Computed values

formula & symmetry & system & method & dNN(As–Zn) at q = +3 [Å] & dNN(As–Zn) at q = +1 [Å] & dNN(As–Zn) at q = -1 [Å] \\
\hline
cubic ZnTe & F-43m, #216 & As in an interstitial position & DD-RSH-CAM & 2.82 & 2.35 & 2.33 \\